crystal	space group	theory	remark	result
monoclinic Pb₂Ti₄O₉F₂	C2/m	r²SCAN	-	occupation n_2p per O atom 4.9; normalized first moment of the occupied O 2p projected density of states about the VBM -2.43 eV; occupation n_2p per F atom 5.6; normalized first moment of the occupied F 2p projected density of states about the VBM -3.63 eV
orthorhombic MgAg₃Sn	Cmcm	r²SCAN	-	abs. cross section per particle volume (small sphere in water, 400–700 nm) 15 μm²/μm³; abs. cross section per particle volume (small sphere in water, 700–1350 nm) 3.9 μm²/μm³
tetragonal In₄GaSn	P4/mmm	r²SCAN	-	ε″ (interband, 0.5 eV) 132; ε″ (interband, 0.75 eV) 87; ε″ (interband, 1 eV) 38; ε″ (interband, 1.25 eV) 24; ε″ (interband, 1.5 eV) 18; ε″ (interband, 2 eV) 16
BaHo2CoO5	Pnma	HSE	4f moments left out	size of the largest magnetic moment inside any cobalt atomic sphere 2.51 Bohr magnetons
YMg2Sb2	P-3m1	r²SCAN+rVV10	-	width of the hyperbolic region 0.70 eV; mean imaginary part of the interband dielectric function from 800 to 2500 nm 4.7
monoclinic La₈Mg₂Ag	C2/m	r²SCAN	-	width of the hyperbolic region 0.00 eV; mean imaginary part of the interband dielectric function from 800 to 2500 nm 51
tetragonal TiMoRh₆	P4/mmm	r²SCAN	-	unscreened Drude ħω_p 5.53 eV; lowest bulk plasmon energy 9.61 eV; plasmonic quality factor −ε1/ε2 at 633 nm 0.05; total solar absorptance of an opaque surface 30 %; daylight transmittance of a 10 nm film 6 %; width of the hyperbolic region 0.00 eV
monoclinic Ba₃LaY₂Te₆	C2/m	r²SCAN+rVV10	-	(ρλ)_max (worst transport axis) 28.3 ×10⁻¹⁶ Ω m²
MgTiAuIn	P4mm	r²SCAN	-	mean atoms-in-molecules (AIM) basin volume for Mg 6.4 Å3; mean atoms-in-molecules (AIM) basin volume for Ti 12.2 Å3; mean atoms-in-molecules (AIM) basin volume for Au 27.9 Å3; mean atoms-in-molecules (AIM) basin volume for In 29.7 Å3
rhombohedral Co₂NiCu	R3m	r²SCAN	-	E_form 0.05 eV atom⁻¹
monoclinic ZnTeI	C2/m	r²SCAN + spin-orbit coupling	-	hole-band spin splitting 0.00 meV; linear-in-k valence-band spin-splitting parameter 0.00 eV Å; conduction band spin-splitting energy 0.00 meV; spin-splitting coefficient α for conduction electrons 0.00 eV Å
triclinic BiNiNbO₅	P1̄	r²SCAN+U	-	Vzz(Bi) -72.0 ×10²¹ V/m²; η of the EFG at Bi 0.24; magnitude of the Bi quadrupole coupling constant 735 MHz; highest nuclear quadrupole resonance frequency of bismuth 122 MHz; Vzz(Ni) 1.45 ×10²¹ V/m²; η of the EFG at Ni 0.40
LiV4O10	P1	r²SCAN+U	-	VB1–VB2 splitting in the spin channel of the VBM 1.52 eV
orthorhombic ScPtSi₂	Pnma	r²SCAN	-	average QTAIM charge of Sc 1.59 e; average QTAIM charge of Pt -2.02 e; average QTAIM charge of Si 0.22 e
orthorhombic PO₂F	P2₁2₁2₁	r²SCAN+rVV10	-	energy above the convex hull 15 meV per atom; crystal binding energy relative to isolated atoms 4.89 eV atom⁻¹; ρ_calc 2.80 g cm⁻³
tetragonal La₂Ag₃InGa₄	P4̄m2	r²SCAN	-	abs. cross section per particle volume (small sphere in water, 400–700 nm) 17 μm²/μm³; abs. cross section per particle volume (small sphere in water, 700–1350 nm) 6.3 μm²/μm³